{"compound": "SrMgRh4", "space_group": "F-43m", "method": "r2SCAN", "plasma frequency ω_p [eV]": 4.79, "rms band velocity at the Fermi level [×10⁵ m/s]": 3.69, "product of resistivity and mean free path [×10⁻¹⁶ Ω m²]": 9.18}
{"compound": "NdPd2Si2", "space_group": "I4/mmm, tetragonal", "method": "r2SCAN", "E_f [eV/atom]": -1.0}
{"compound": "C8H7N9O8", "space_group": "P-1, triclinic", "method": "r²SCAN+rVV10", "average volume of carbon atoms by Bader partitioning [Å^3]": 8.3, "average volume of hydrogen atoms by Bader partitioning [Å^3]": 5.6, "average volume of oxygen atoms by Bader partitioning [Å^3]": 16.1, "average volume of nitrogen atoms by Bader partitioning [Å^3]": 9.4}
{"compound": "Ge5SbTe7", "space_group": "Cm, monoclinic", "method": "r²SCAN+rVV10", "density of states at the Fermi energy [per eV per atom]": 0.41}
{"compound": "La6Co2Ir", "space_group": "P-31m", "method": "r²SCAN+rVV10", "magnetic moment [μB/atom]": 0.1}
{"compound": "Ag3Br2Cl3", "space_group": "Cm, monoclinic", "method": "r²SCAN+rVV10", "energy separation ΔE to the next valence band [eV]": 0.01}
{"compound": "YTa3C4", "space_group": "Cmmm, orthorhombic", "method": "r2SCAN", "imaginary dielectric function ε_2 (interband only) at 3 eV": 12, "imaginary dielectric function ε_2 (interband only) at 5 eV": 11}
{"compound": "YCrSbO6", "space_group": "P-31c, trigonal", "method": "r²SCAN+U", "O NQCC (absolute value) [MHz]": 3.91, "highest ν_NQR(O) [MHz]": 1.05}